Simulation summary

HSE06+D3 gives a sheet of monoclinic In2Po5 (space group C2/m) (1-layer-thick film) an ionization energy of 5.0 eV. DFT-r2SCAN predicts that CrSb3S8 (space group R-3m) has a DOS within ~0.4 eV of EF of 0.289 states/eV per atom, a spin polarisation near the Fermi level of -9.19 % and a largest single-site spin moment (m_max) of 2.586 μB. DFT-HSE06 gives RbGaSbH (space group P3m1) a calculated band gap of 1.3 eV. N12 predicts that a (010) slab of monoclinic Zn2SrF6 (space group C2/m) (4.0 Å thick) (remark: doubtful: it includes the strain energy of another functional's geometry) has a surface energy γ of 0.4 J m⁻². optPBE-vdW gives the (110) surface of K3NbSe2Te2 (space group Fmm2) (12.1 Å film) a calculated band gap of 1.4 eV. r2SCAN+rVV10 gives a (110) slab of Heusler InAg2Y (9.7 Å thick) a vacuum work function of 3.9 eV. TM gives neutral carbon in an interstitial position (C_i) in trigonal In3Ag3Ni4 (space group P-3m1) (30-atom host supercell) a DOS within ~0.4 eV of EF of 0.550 states/eV per atom. DFT-r2SCAN predicts that titanium incorporated on the scandium sublattice (Ti_Sc) (next to 4 Ag and 6 Ga) in monoclinic Ga2AgSc2 (space group C2/m) (site fraction 1/12) has a ΔE_sub of 1.0 eV. DFT-r2SCAN predicts that a (010) slab of monoclinic Ga4InAs4Sb (space group Cm) (6.2 Å thick) has an electron affinity (EA) of 4.6 eV. DFT-r2SCAN predicts that monoclinic HgCd6MgTe8 (space group Pm) has a calculated largest energy gap near the Fermi level of 0.960 eV and a calculated ε(lowest unoccupied) − ε(highest occupied) of 0.960 eV. DFT-HSE06 gives a neutral antimony monovacancy (V_Sb) in cubic Cu4PdSb (space group F-43m) (24 atoms per supercell, pure elements as reference) (remark: doubtful: it includes the strain energy of another functional's geometry) an E_form of 2.1 eV. DFT-HSE06 predicts that a (10-11) slab of MgGeO3 ilmenite (16.4 Å thick) has a surface energy γ of 1.7 J m⁻². r2SCAN+rVV10+SOC gives a (11-20) slab of rhombohedral CuGePS (space group R3m) (5.6 Å thick) a DOS within ~0.2 eV of EF of 0.343 states/eV per atom. DFT-r2SCAN predicts that a neutral tellurium monovacancy (V_Te) (site 2 of 3) in monoclinic Sn4MgTe5 (space group C2/m) (30 atoms per supercell, pure elements as reference) has an E_form of 2.1 eV. mBJ gives vanadium incorporated on the titanium sublattice in cubic Ti4Pd3CaO12 (space group Im-3) (site fraction 1/8) a calculated largest energy gap near the Fermi level of 0.846 eV and a calculated ε(lowest unoccupied) − ε(highest occupied) of 0.000 eV. DFT-PBEsol gives a (110) slab of tetragonal Ni4Pt5Co (space group P4/mmm) (5.7 Å thick) a vacuum work function of 5.4 eV.